A neutral Ga vacancy in CuGaO2 (Pna21) (32-atom cell, from the pure elements) was studied in PBEsol, where its energy of formation equals 3.06 eV.